DFT results

## CaF2-type CoSi2, at 12 GPa
PET-OMat-S (machine-learned potential) results
lowest zone-center optical phonon frequency (negative if imaginary): 347.2 1/cm

## MnCoTe2 [#164]
RPBE results
lowest zone-center optical phonon frequency (negative if imaginary): 87.34 1/cm

## Ba2CuO2Cl [R-3m], -1% biaxial strain in the (0001) plane
PBEsol results
lowest zone-center optical phonon frequency (negative if imaginary): 43.38 1/cm
mean electronic dielectric constant ε_∞: 3.815
zero-frequency electronic refractive index (directional average): 1.953
refractive index difference n_e − n_o: -0.090

## half-Heusler HfNiSn [#216], ε_[111] = -3%, uniaxial
PBE results
lowest zone-center optical phonon frequency (negative if imaginary): 167.7 1/cm